Q: What does HSE give for a sheet of Hf4TiSSe9?
A: The calculated widest gap near the Fermi level is 1.164 eV and the calculated gap between filled and empty levels is 1.164 eV.

Task: estimate the SCAN+rVV10 result for Pd6AgGa2 (space group Fmmm, orthorhombic).
Answer: density of states within about 0.4 eV of the Fermi level 0.353 states/eV per atom

Q: What does sX-LDA give for the (10-10) surface of Ca3STe2 (space group P63/mmc) (7.3 Å film) (remark: doubtful: the cells may differ in a second way, such as a distortion that only some of them made, so their differences needn't come from the stated change)?
A: The ionization potential is 4.3 eV.

Task: estimate the DFT-LDA result for Te at the P position (Te_P) in CaIrNiP2 (space group I-4m2, tetragonal) (1 out of 10) (remark: doubtful: it includes the strain energy of another functional's geometry).
Answer: substitution energy 2.0 eV

Q: What does HSE06+D3(BJ) give for a neutral O monovacancy (V_O) in NbOBrI2 (space group C2, monoclinic) (30-atom simulation cell) (remark: doubtful: differences from other cells or methods may come from unequal k-meshes, smearings or other settings)?
A: The largest spin moment on one atom is 0.410 μB.

Q: What does r2SCAN+SOC give for a neutral Sb monovacancy (V_Sb) (next to 10 Hf) in Hf10PtSb5 (space group C2, monoclinic) (32-atom simulation cell)?
A: The density of states within about 0.4 eV of the Fermi level is 0.692 states/eV per atom.

Q: What does HSE03 give for CaMgAl(10-10) surface (space group P-62m, hexagonal) (6.8 Å thick film)?
A: The work function is 2.9 eV.

Q: What does optB86b-vdW give for Hf2Au2In (space group P42/mnm, tetragonal)?
A: The density of states within about 0.4 eV of the Fermi level is 0.568 states/eV per atom.